First-principles data

The reaction Ge2H6(g) → GeH3* + GeH3* (dissociative adsorption; GeH3 goes to the Si atom and GeH3 to the Ge atom) at the two atoms of one dimer (bare Si and bare Ge) on H-precovered Si₀.₅Ge₀.₅(001)-(2×1), reaction site excepted, under −2.0% epitaxial strain to match Si (lateral cell area of 2.36 nm²) was studied in rev-vdW-DF2//r²SCAN+rVV10 (remark: not checked against measurements; one random arrangement of the alloy; other bonds change too; the product isn't quite the equation's), where its reaction energy ΔE, separated reactants → product equals -0.80 eV. The reaction RuCp2 → Ru(C5H5)* + C5H5* (RuCp2 = bis(cyclopentadienyl)ruthenium) on a-Al₂O₃ with an OH site density of 7.2 sites/nm² (slab cell with a surface area of 1.11 nm²) was studied in optB88-vdW//r²SCAN+rVV10 (remark: not checked against measurements; one patch of a glass that a learned potential made; the slab has a lower form), where its reaction energy with the products still adsorbed and the surface annealed, referenced to the separated reactants equals 1.73 eV. Within RPBE//rev-vdW-DF2, cleavage of CH₃NH* into CH₃* and NH* on IrSi(011) terminated by Si (axis convention b < a < c) (remark: not checked against measurements) is found to have a surface reaction energy ΔE, each adsorbate in its own cell of 0.45 eV. Within HSE06-D3(BJ)//r²SCAN+rVV10, the reaction O-H* + Hf(MeCp)2Me2 → O-Hf(MeCp)2Me* + CH4 (Hf(MeCp)2Me2 = dimethylbis(methylcyclopentadienyl)hafnium) on a-TiO₂ with an OH site density of 4.1 sites/nm² (slab cell with a surface area of 1.46 nm²) (remark: not checked against measurements; one patch of a glass that a learned potential made) is found to have an adsorbed-product state energy with respect to the isolated reactants of -3.42 eV, a reaction energy between isolated reactants and isolated products of -3.09 eV and an energy cost of desorbing the volatile by-product of 0.33 eV. PH_ads → H_ads + P_ads on θ-CuAl₂(001), Al-terminated was studied in optB88-vdW//rev-vdW-DF2 (remark: not checked against measurements), where its surface reaction energy ΔE, each adsorbate in its own cell equals -0.42 eV. The reaction Mo(CO)6 → Mo(CO)5* + CO on Si(100)-(2×1), with one H on each dimer atom (1.18 nm² cell) was studied in rev-vdW-DF2//r²SCAN+rVV10 (remark: not checked against measurements), where its adsorbed-product state energy with respect to the isolated reactants equals 0.38 eV, its reaction energy between isolated reactants and isolated products equals 0.57 eV and its energy cost of desorbing the volatile by-product equals 0.19 eV. Within r²SCAN+rVV10//rev-vdW-DF2, the reaction SiH2Cl2* → SiHCl2* + H* on Si-terminated tetragonal WSi2(112) (remark: not checked against measurements) is found to have a surface reaction energy ΔE, each adsorbate in its own cell of -1.42 eV. Within RPBE//rev-vdW-DF2, the reaction MoCp2* + H* → Mo(Cp)* + CpH* on Mo(111) (remark: this method puts whole depositions too far uphill) is found to have a surface reaction energy ΔE, each adsorbate in its own cell of -0.44 eV. Within r²SCAN+rVV10, the reaction Ta(NMe2)5 → C10H29N5Ta* + H* (by C-H scission; Ta(NMe2)5 = pentakis(dimethylamido)tantalum) at a full inhibitor layer of (dimethylamino)trimethylsilane (bound by SiMe3(NMe2) → SiC5H14N* + ½ H2; 1.9 per nm²) on clean Ru(0001) (slab cell with a surface area of 1.57 nm²) (remark: not checked against measurements; the inhibitors move aside, over an unknown barrier) is found to have an adsorbed-product state energy with respect to the isolated reactants of 0.00 eV. The ligand transfer F* + SiCl4 → Cl* + SiFCl3, which hands Cl to a top La atom (originally bonded to 9 F; already with 2 Cl in place of as many F) on LaF3(0001) (1.33 nm² cell) was studied in r²SCAN+rVV10 (remark: not checked against measurements; other bonds change too), where its ΔE (separated reactants → separated products) equals -0.59 eV, its energy change from the separated reactants to the products as adsorbed, desorption not included equals -1.26 eV and its energy of the desorbed gaseous product relative to its adsorbed state equals 0.67 eV. Within r²SCAN+rVV10//rev-vdW-DF2, SiH₂Cl₂* → SiHCl₂* + H* on Co-precovered Co/Si-terminated CoSi(100) (20.5 Co/nm²) (lateral cell area: 1.17 nm²) (remark: not checked against measurements; the energy of spin polarization is rev-vdW-DF2's; it may split as it lands; an adsorbed state may be short-lived; the slab's lower magnetic state isn't used) is found to have a surface reaction energy ΔE, each adsorbate in its own cell of -2.57 eV. Within RPBE//rev-vdW-DF2, the reaction Mo(N(CH3)2)4(NH3)* → Mo(HN(CH3)2)(N(CH3)2)3(NH2)* on Mo/N-terminated β-Mo2N(001) (remark: this method puts whole depositions too far uphill) is found to have a surface reaction energy ΔE, each adsorbate in its own cell of -1.07 eV. Within ωB97M-V//r²SCAN+rVV10 with a CCSD(T) cluster correction, the reaction H(g) + H* → H2(g) (abstraction by a radical) at a surface Si atom on H-covered 4H-SiC(11-20) (1.07 nm² cell) (remark: not checked against measurements) is found to have an energy of the separated products relative to the separated reactants of -0.62 eV, an E_rxn with the gaseous product still adsorbed, relative to the separated reactants of -0.69 eV and an energy needed to release the adsorbed product into the gas phase of 0.08 eV. Within optB88-vdW//r²SCAN+rVV10, the reaction O-H* + Ru(EtCp)2 → O-Ru(EtCp)* + EtCpH (Ru(EtCp)2 = bis(ethylcyclopentadienyl)ruthenium) at a full inhibitor layer of 3-hexyne (bound by hexyne + H* → C6H11*; 2.5 per nm²), less one molecule per cell, on a-HfO₂ with an OH site density of 6.7 sites/nm² (slab cell with a surface area of 1.19 nm²) (remark: not checked against measurements; one patch of a glass that a learned potential made) is found to have an adsorbed-product state energy with respect to the isolated reactants of 0.92 eV and a reaction energy between isolated reactants and isolated products of 1.60 eV. Within r²SCAN+rVV10//rev-vdW-DF2, loss of one H atom from adsorbed SiH₄ to the surface, forming SiH₃* and H*, on Si-terminated Mo₃Si(110) (remark: not checked against measurements) is found to have a surface reaction energy ΔE, each adsorbate in its own cell of 0.06 eV. The reaction O-H* + Ru(EtCp)2 → O-Ru(EtCp)* + EtCpH (Ru(EtCp)2 = bis(ethylcyclopentadienyl)ruthenium) at a full inhibitor layer of butanoic acid (bound by nPrCOOH + OH* → C4H7O2* + H2O; 3.4 per nm²), less one molecule per cell, on a-SiO₂ with an OH site density of 4.1 sites/nm² (slab cell with a surface area of 1.45 nm²) was studied in HSE06-D3(BJ)//r²SCAN+rVV10 (remark: not checked against measurements; one patch of a glass that a learned potential made; the slab has a lower form), where its adsorbed-product state energy with respect to the isolated reactants equals 0.77 eV. Within rev-vdW-DF2//r²SCAN+rVV10, the reaction N-H* + PH3 → N-PH2* + H2 on a-Si₂N₂O surface with 1.7 NH₂ nm⁻², 3.4 OH nm⁻² and 3.4 NH nm⁻² (slab cell with a surface area of 1.18 nm²) (remark: not checked against measurements; its edge-sharing tetrahedra may be unusually reactive; one patch of a glass that a learned potential made; the slab has a lower form) is found to have an adsorbed-product state energy with respect to the isolated reactants of 0.21 eV, a reaction energy between isolated reactants and isolated products of 0.26 eV and an energy cost of desorbing the volatile by-product of 0.05 eV. The reaction Si-H + HF → Si-F + H2 of one molecule with one Si-H bond in amorphous hydrogenated silicon nitride (SiN:H) with 20 atomic percent hydrogen (simulation cell Si₄₄N₆₂H₂₆) (one representative 1.49 Å bond, attacked Si coordinated by 1 H and 3 N, leaving H by 1 Si) was studied in rev-vdW-DF2 on r²SCAN+rVV10 geometries (remark: the same calculation in r2SCAN+rVV10 missed its lab check on reaction energies; the glass is a bond-switching model), where its reaction energy E_rxn (w.r.t. the isolated molecule and bare glass, by-product outgassed, negative if downhill) equals -1.45 eV. Within rev-vdW-DF2, loss of one H atom from adsorbed CH₂CHCH₂ to the surface, forming CH₂CHCH* and H*, on Si-terminated NiSi₂(111) (remark: not checked against measurements) is found to have a surface reaction energy ΔE, each adsorbate in its own cell of 0.25 eV. The reaction Mo(C6H6)2 → C12H11Mo* + H* (by C-H scission) on bare W(110) (1.13 nm² cell) was studied in optB88-vdW//r²SCAN+rVV10 (remark: not checked against measurements; a structure isn't fully relaxed), where its reaction energy with the products still adsorbed and the surface annealed, referenced to the separated reactants equals -3.90 eV. Within RPBE//rev-vdW-DF2, Ir(CH₂CHCHCH₂)* dissociation to Ir(CH₂CHCCH₂)* + H* at the (211) surface of iridium (remark: this method puts whole depositions too far uphill) is found to have a surface reaction energy ΔE, each adsorbate in its own cell of 0.27 eV. The reaction Si-CH3 + HCl → Si-Cl + CH4 of one molecule with one Si-CH3 bond in organosilicate glass (SiCOH) with two methyl groups to three Si (modelled as Si27C18O45H54) (at one 1.84 Å bond picked as typical, with the attacked Si bonded to 3 O and 1 C, and the leaving C to 3 H and 1 Si at angles of 111°, 111° and 111° to the bond) was studied in r²SCAN on r²SCAN+rVV10 geometries (remark: the same calculation in r2SCAN+rVV10 missed its lab check on reaction energies; the glass is a bond-switching model), where its reaction energy E_rxn (w.r.t. the isolated molecule and bare glass, by-product outgassed, negative if downhill) equals -1.08 eV. surface decomposition of MoO₂Br₂* to MoO₂Br* + Br* on the Si termination of tetragonal-phase MoSi₂(112) was studied in optB88-vdW//rev-vdW-DF2 (remark: this method puts whole depositions too far uphill; the surface itself rearranges), where its surface reaction energy ΔE, each adsorbate in its own cell equals -1.01 eV. N₂O* dissociation to N₂* + O* at the (111) surface of rhodium was studied in rev-vdW-DF2 (remark: not checked against measurements), where its surface reaction energy ΔE, each adsorbate in its own cell equals -2.52 eV. The etch step HCl(g) → Cl (on 1 Ni) + H (on 1 O) (HCl splitting its H-Cl bond, starting over Ni and O) on bare NiO(100) (1.38 nm² cell) was studied in r²SCAN+rVV10 (remark: not checked against measurements; no Hubbard U), where its ΔE_rxn (separated reactants → product) equals -1.26 eV. Within r²SCAN+rVV10//rev-vdW-DF2, the reaction NH* → H* + N* on Si-terminated C54-TiSi2(111) (remark: not checked against measurements) is found to have a surface reaction energy ΔE, each adsorbate in its own cell of -0.13 eV. Within rev-vdW-DF2//r²SCAN+rVV10, the reaction Ru(dmbd)(CO)3 → Ru(dmbd)(CO)2* + CO (Ru(dmbd)(CO)3 = tricarbonyl(2,3-dimethylbutadiene)ruthenium) on a-Ta₂O₅ with an OH site density of 4.7 sites/nm² (slab cell with a surface area of 1.27 nm²) (remark: not checked against measurements; one patch of a glass that a learned potential made; other bonds change too; the slab has a lower form) is found to have an adsorbed-product state energy with respect to the isolated reactants of 0.25 eV, a reaction energy between isolated reactants and isolated products of 0.47 eV and an energy cost of desorbing the volatile by-product of 0.22 eV. Within rev-vdW-DF2, the reaction AlH(N(CH3)2)* → AlH* + N(CH3)2* on Al-terminated Al3Ti(110) (remark: this method puts whole depositions too far uphill) is found to have a surface reaction energy ΔE, each adsorbate in its own cell of 0.28 eV. Within r²SCAN+rVV10//rev-vdW-DF2, the reaction between adsorbed CH and one oxygen adatom giving adsorbed OH and a carbon adatom on the (111) face of platinum (remark: not checked against measurements) is found to have a surface reaction energy ΔE, each adsorbate in its own cell of 0.44 eV. Within rev-vdW-DF2 on r²SCAN+rVV10 geometries, the reaction Si-Si + HF → Si-F + H-Si of one molecule with one Si-Si bond in amorphous Si:H at 10 at.% H concentration (cell composition H₁₂Si₁₀₈) (one scissile bond of 2.49 Å, chosen for a low-energy TS, Si under attack linked to 4 Si, leaving-group Si linked to 4 Si at 82°, 111° and 132° to the scissile bond) (remark: the same calculation in r2SCAN+rVV10 missed its lab check on reaction energies; a learned potential made the glass; some cells of the glass have a lower form) is found to have an energy of the product minus that of the free molecule plus the empty glass of -1.43 eV. TaCl* + H* → Ta* + HCl* on the silicon-terminated (10-12) surface of TaSi₂ was studied in optB88-vdW//rev-vdW-DF2 (remark: this method puts whole depositions too far uphill), where its surface reaction energy ΔE, each adsorbate in its own cell equals 2.70 eV. Within RPBE//rev-vdW-DF2, CH₃ ligand loss (Al(Me-amd)(CH₃)* → Al(Me-amd)* + CH₃*) on RhAl(110) with mixed Al/Rh termination (Me-amd: N,N'-dimethylacetamidinate) (remark: this method puts whole depositions too far uphill) is found to have a surface reaction energy ΔE, each adsorbate in its own cell of -0.20 eV.